DFT results

## Ru6NbTa2Ti3 (space group #99), Zr dopant on a Ta site (site 2 of 2), 1 in 4
DFT-HSE06 results
remark: doubtful: it includes the strain energy of another functional's geometry
substitution energy: -0.7 eV